Computed values

Experiment gives SiO2 (quartz, P3121) a band gap of 9.0 eV (approximate). Calculations on tetragonal SiO₂ [I4₁/amd] with HSE yield a calculated energy gap of 8.36 eV.

With GGA-PBEsol, we obtain for orthorhombic TiZr₂Ag [Cmmm] a volume per atom of 19.4 Å^3/atom.

Calculations on tetragonal Cs₂TiBr₄Cl₂ [I4/mmm] with r²SCAN yield a heat of formation of -1.97 eV atom⁻¹.

Calculations on tetragonal SrPdZnAl₂ [I4mm] with r²SCAN yield a heat of formation of -0.54 eV atom⁻¹.